First-principles data

Ba2YNbO6 in I4/m by r²SCAN => formation enthalpy -3.4 eV atom⁻¹
NiHg in Pm-3m by r²SCAN => theoretical density 14.31 g/cm^3, energy above the convex hull of competing phases 240 meV per atom, cohesive energy 2.31 eV atom⁻¹, N(EF) 0.58 per eV per atom; vs experiment: NiHg (AuCu (L1_0) type, P4/mmm): density 15.4 g/cm³ (X-ray density, X-ray diffraction)